{"compound": "Co3Ni5Ge8", "space_group": "Pm", "system": "Sb_Ge (site 2 of 8), 1 in 16", "method": "DFT-r2SCAN", "electronic density of states near the Fermi level (within about 0.4 eV) [states/eV per atom]": 0.354}
{"compound": "YRhAl5", "space_group": "P4/mmm", "system": "Cd substituting for Al (12-fold site), 2.5% Cd", "method": "MS1", "remark": "doubtful: the k-mesh, or the interpolation on it, may be too coarse", "electronic density of states near the Fermi level (within about 0.4 eV) [states/eV per atom]": 0.256}